DFT results

Task: estimate the PBEsol result for Pb2AsTaO6 (Amm2).
Answer: mass per unit volume 8.725 g/cm³, average distance from each atom to its closest neighbor 1.957 angstrom, a-axis length 8.145 angstrom, cell parameter along the b axis 5.775 angstrom and average As-site bond length (6 nearest neighbors) 2.160 angstrom

Q: What does PBEsol give for MnFePt3Ni3 (P-4m2)?
A: The mass per unit volume is 14.25 g/cm³, the average distance from each atom to its closest neighbor is 2.591 angstrom, the a-axis length is 3.689 angstrom, the cell length c is 7.464 angstrom and the average Pt-site bond length (12 nearest neighbors) is 2.627 angstrom.

Q: What does PBE give for SnSi3 (P-4m2)?
A: The mass per unit volume is 3.527 g/cm³, the average distance from each atom to its closest neighbor is 2.455 angstrom, the a-axis length is 4.063 angstrom, the cell length c is 5.790 angstrom and the average Sn-site bond length (4 nearest neighbors) is 2.581 angstrom.

Task: estimate the PBEsol result for Hf2Mo3N5 (R-3m).
Answer: mass per unit volume 11.35 g/cm³, average distance from each atom to its closest neighbor 2.179 angstrom, a-axis length 3.187 angstrom, cell length c 35.66 angstrom and average Mo-site bond length (6 nearest neighbors) 2.163 angstrom

Q: What does PBEsol give for CsKPtF6 (F-43m)?
A: The mass per unit volume is 4.827 g/cm³, the average distance from each atom to its closest neighbor is 2.198 angstrom, the a-axis length is 8.715 angstrom and the average Pt-site bond length (6 nearest neighbors) is 1.943 angstrom.

Task: estimate the LDA result for Hg3Sb (Pm-3m).
Answer: mass per unit volume 13.15 g/cm³, average distance from each atom to its closest neighbor 3.184 angstrom, a-axis length 4.503 angstrom and average Hg-site bond length (12 nearest neighbors) 3.184 angstrom

Q: What does LDA give for germanium ditelluride (P3_221)?
A: The mass per unit volume is 6.075 g/cm³, the average distance from each atom to its closest neighbor is 2.631 angstrom, the a-axis length is 6.302 angstrom, the cell length c is 7.816 angstrom and the average Te-site bond length (2 nearest neighbors) is 2.635 angstrom.

Task: estimate the PBE+D3(BJ) result for niobium pentoxide (P2_1/m).
Answer: mass per unit volume 4.887 g/cm³, average distance from each atom to its closest neighbor 1.843 angstrom, a-axis length 6.691 angstrom, cell parameter along the b axis 3.809 angstrom, cell length c 7.089 angstrom and cell angle beta (conventional cell) 90.14 deg
When Nb2O5 (phase not stated) is measured, the density is 4.55 g/cm³.

Q: What does PBE give for W5Ta (Cmmm)?
A: The mass per unit volume is 18.55 g/cm³, the average distance from each atom to its closest neighbor is 2.750 angstrom, the a-axis length is 3.199 angstrom, the cell parameter along the b axis is 4.534 angstrom, the cell length c is 13.58 angstrom and the average Ta-site bond length (8 nearest neighbors) is 2.796 angstrom.

Task: estimate the LDA result for In3Sc2AlN6 (P31m).
Answer: mass per unit volume 5.510 g/cm³, average distance from each atom to its closest neighbor 2.001 angstrom, a-axis length 5.943 angstrom, cell length c 5.373 angstrom and average Sc-site bond length (4 nearest neighbors) 2.099 angstrom

Task: estimate the PBEsol result for lithium tetrafluoroaluminate (P-43m).
Answer: mass per unit volume 2.578 g/cm³, average distance from each atom to its closest neighbor 1.728 angstrom, a-axis length 4.137 angstrom and average Al-site bond length (4 nearest neighbors) 1.696 angstrom

Task: estimate the PBEsol result for CaGa2ZrO6 (R32).
Answer: mass per unit volume 5.692 g/cm³, average distance from each atom to its closest neighbor 1.992 angstrom, a-axis length 5.379 angstrom, cell length c 12.81 angstrom and average Ca-site bond length (3 nearest neighbors) 2.223 angstrom